transition-state theory on HSE06-D3(BJ)//r²SCAN+rVV10 run on amorphous HfO2 with 6.7 OH per nm², reaction O-H* + Hf(NEtMe)4 → O-Hf(NEtMe)3* + HNEtMe (Hf(NEtMe)4 = tetrakis(ethylmethylamido)hafnium) at a full inhibitor layer of (dimethylamino)trimethylsilane (bound by SiMe3(NMe2) + H* → SiC3H9* + C2H7N; 2.5 per nm²), less one molecule per cell,, 1.19 nm² cell, gas at 10 Pa (remark: not checked against measurements; crowded by its periodic images; from a constrained structure, not a true saddle; one patch of a glass that a learned potential made; the top may be a constrained point on the way into the layer; with estimated vibrations) finished: log10 of the net rate per site in s⁻¹, ignoring competing reactions (150 °C) = -0.8, log10 of the net rate per site in s⁻¹, ignoring competing reactions (250 °C) = -2.3
transition-state theory on optB88-vdW//r²SCAN+rVV10 run on bare c-TaN(100) (distorted), reaction Mo(cht)(CO)3 → Mo(cht)(CO)2* + CO* (Mo(cht)(CO)3 = tricarbonyl(cycloheptatriene)molybdenum), 1.54 nm² cell, gas at 10 Pa (remark: r2SCAN+rVV10 missed its lab check on sticking probabilities; a structure isn't fully relaxed; its electronic state is in doubt; the adsorbed molecule has a nearly broken bond; the ideal slab's distortion is peculiar to this cell; the product can fall back, so it assumes a further step that takes 1 s; with estimated vibrations) finished: log10 of the net rate per site in s⁻¹, ignoring competing reactions (150 °C) = -7.3, log10 of the net rate per site in s⁻¹, ignoring competing reactions (250 °C) = -5.9, log10 of the net rate per site in s⁻¹, ignoring competing reactions (350 °C) = -5.0, log10 of the net rate per site in s⁻¹, ignoring competing reactions (450 °C) = -4.2
transition-state theory on r²SCAN+rVV10 run on bare Cu(111), reaction [C2H5S]* + Ru(EtCp)2 → EtCp* + [C2H5S]Ru(EtCp) (Ru(EtCp)2 = bis(ethylcyclopentadienyl)ruthenium) at a full inhibitor layer of ethanethiol (bound by EtSH → C2H5S* + ½ H2; 6.1 per nm²), 1.48 nm² cell, gas at 10 Pa (remark: not checked against measurements; a higher saddle may lie on the way; a surface atom is drawn up, over an unknown barrier; an inhibitor lifts off the surface, over an unknown barrier; from a constrained structure, not a true saddle; with estimated vibrations) finished: log10 of the net rate per site in s⁻¹, ignoring competing reactions (150 °C) = -46.1, log10 of the net rate per site in s⁻¹, ignoring competing reactions (250 °C) = -36.8, log10 of the net rate per site in s⁻¹, ignoring competing reactions (350 °C) = -30.6
transition-state theory on r²SCAN+rVV10 run on amorphous SiO2 with 4.1 OH per 100 Å² of surface, reaction O-[C10H23Si]* + MoCl5 → O-MoCl4* + [C10H23Si]Cl at a full inhibitor layer of (dimethylamino)dimethyl(octyl)silane (bound by SiMe2(nOct)(NMe2) + H* → SiC10H23* + C2H7N; 2.8 per nm²), 1.45 nm² cell, gas at 10 Pa (remark: not checked against measurements; one patch of a glass that a learned potential made; the slab has a lower form; with estimated vibrations) finished: log10 of the net rate per site in s⁻¹, ignoring competing reactions (250 °C) = -16.5, log10 of the net rate per site in s⁻¹, ignoring competing reactions (400 °C) = -13.0, log10 of the net rate per site in s⁻¹, ignoring competing reactions (550 °C) = -10.7